First-principles data

| crystal | symmetry | functional | heat of formation [eV atom⁻¹] |
|---|---|---|---|
| Ir3 Mn1 | P6_3/mmc | r²SCAN | -0.20 |